First-principles data

rev-vdW-DF2 run on transition state for diffusion of H into the stepped Ru(101̄5) surface, the weakest-bound atom of a 9.9 H atoms/nm² adlayer (10 per cell), others kept on the surface, between its most stable site within 2.15 Å below the surface and that 2.15–4.3 Å deep finished: lower frequency of the two H modes orthogonal to the reaction coordinate in a rigid host = 1770 1/cm, H vib. freq. (fixed host, higher of 2 modes ⊥ to path) = 1842 1/cm
rev-vdW-DF2 run on activated complex for hydrogen diffusion into the (100) face of molybdenum, 12 H adatoms per cell (15.1 per nm²), the least tightly bound one between its lowest-energy adsorbed and absorbed (up to 2.15 Å deep) states, the rest staying on the surface finished: lower frequency of the two H modes orthogonal to the reaction coordinate in a rigid host = 1680 1/cm, H vib. freq. (fixed host, higher of 2 modes ⊥ to path) = 1853 1/cm